According to PBEsol + a wind-force scattering model, the jump of one solute Re atom into a neighboring Ru vacancy in Ru (P6_3/mmc, #194) (jump distance 2.7 Å, fractional displacement (1, 1, 0)) (remark: the same calculation in r2SCAN missed its lab check; its sign is often wrong in transition metals) has a wind effective charge–resistivity product K for current along the hop direction (negative if the atom is pushed with the electrons) of 177 micro-ohm cm.

At the RPBE + a wind-force scattering model level, the jump of one solute Re atom into a neighboring Cu vacancy in Cu (Fm-3m) (2.53 Å jump with fractional vector 0, 0.5, 0.5) (remark: the same calculation in r2SCAN missed its lab check; not relaxed in its magnetic state) shows a wind effective charge–resistivity product K for current along the hop direction (negative if the atom is pushed with the electrons) of -983 micro-ohm cm.

According to LAK + a wind-force scattering model, the jump of one host Pt atom into a neighboring Pt vacancy in Pt2Al3 (P-3m1, #164) (jump distance 4.21 Å, fractional displacement (1, 1, 0)) (remark: the same calculation in r2SCAN missed its lab check; its sign is often wrong in transition metals; the jump passes through an intermediate minimum) has a wind effective charge–resistivity product K for current along the hop direction (negative if the atom is pushed with the electrons) of -493 micro-ohm cm.

At the PBEsol + a wind-force scattering model level, the jump of one host Ni atom into a neighboring Ni vacancy in Al3Ni (Pnma) (4.07 Å jump with fractional vector 0.26, 0.5, 0.11) (remark: the same calculation in r2SCAN missed its lab check; its sign is often wrong in transition metals; the jump passes through an intermediate minimum) shows a wind effective charge–resistivity product K for current along the hop direction (negative if the atom is pushed with the electrons) of -288 micro-ohm cm.

At the r2SCAN + a wind-force scattering model level, the jump of one host Os atom into a neighboring Os vacancy in OsAl (Pm-3m, #221) (jump distance 3 Å, fractional displacement (1, 0, 0)) (remark: this method missed its lab check; its sign is often wrong in transition metals) shows a wind effective charge–resistivity product K for current along the hop direction (negative if the atom is pushed with the electrons) of -92 micro-ohm cm.

According to PBEsol + a wind-force scattering model, the jump of one host Ti atom into a neighboring Ti vacancy in Al2Ti (Cmmm, #65) (migration vector (0, -0.31, 0) in lattice coordinates, length 3.78 Å, a < b setting) (remark: the same calculation in r2SCAN missed its lab check; may depend on the cell's size; another atom leaves its site on the way; the calculated sign isn't robust; its sign is often wrong in transition metals) has a wind effective charge–resistivity product K for current along the hop direction (negative if the atom is pushed with the electrons) of 18 micro-ohm cm.

At the PBEsol + a wind-force scattering model level, the jump of one host Hf atom into a neighboring Hf vacancy in HfSi2 (Cmcm, #63) (jump distance 3.58 Å, fractional displacement (0, -0.21, -0.5)) (remark: the same calculation in r2SCAN missed its lab check; another atom leaves its site on the way; its sign is often wrong in transition metals) shows a wind effective charge–resistivity product K for current along the hop direction (negative if the atom is pushed with the electrons) of 59 micro-ohm cm.

At the RPBE + a wind-force scattering model level, the jump of one solute Hf atom into a neighboring Ag vacancy in Ag (Fm-3m, #225) (jump distance 2.9 Å, fractional displacement (0, 0.5, 0.5)) (remark: the same calculation in r2SCAN missed its lab check) shows a wind effective charge–resistivity product K for current along the hop direction (negative if the atom is pushed with the electrons) of -513 micro-ohm cm.